Simulation summary

At the DD-PBE0 on r2SCAN geometries level, an additional copper atom in the amorphous GeSe matrix (defect charge +1, ensemble average over cells) (remark: not checked against measurements; a learned potential made the glass) shows a migration energy barrier to a distance of 10 Å, referenced to the lowest site of 0.65 eV.